| crystal | system | functional | remark | thermochemical threshold energy at 0 K [eV] |
|---|---|---|---|---|
| reaction Sn(NH<sub>2</sub>)<sub>2</sub>(g) + e⁻ → Sn(NH<sub>2</sub>)(g) + NH<sub>2</sub>⁻(g) | - | ωB97M-V//ωB97X-D3(BJ) | not checked against measurements | 2.55 |
| electron-impact ion-pair formation from gas-phase HC<sub>3</sub>N yielding C<sub>2</sub>H⁺ and CN⁻ | parent molecule: cyanoacetylene | r2SCAN-D4//ωB97X-D3(BJ) | not checked against measurements | 14.13 |
| gas-phase dissociative electron attachment e⁻ + SiCpCl2 → SiCpCl + Cl⁻ | - | ωB97M-V//ωB97X-D3(BJ) | not checked against measurements | -1.17 |
| the gas-phase dissociative electron attachment e⁻ + InBr → In + Br⁻ | - | ωB97M-V//ωB97X-D3(BJ) | not checked against measurements | 0.54 |
| the gas-phase ion-pair formation e⁻ + Me2S2 → SMe⁺ + SMe⁻ + e⁻ | parent molecule: dimethyl disulfide | PBE0-D3(BJ)//ωB97X-D3(BJ) | not checked against measurements | 10.13 |
| e + GeF<sub>4</sub> → F + GeF<sub>3</sub>+ + 2e (dissociative ionization, gas phase) | - | B2GP-PLYP-D3(BJ)//ωB97X-D3(BJ) | not checked against measurements | 15.36 |
| gas-phase dissociative ionization e⁻ + SnMe3(SiMe3) → SnMe3⁺ + SiMe3 + 2 e⁻ | - | r2SCAN-D4//ωB97X-D3(BJ) | not checked against measurements | 9.10 |
| the gas-phase dissociative electron attachment e⁻ + AlCl2(dmae) → AlCl2⁻ + dmae | dmae: 2-dimethylaminoethoxo | PBE0-D3(BJ)//ωB97X-D3(BJ) | not checked against measurements | 3.57 |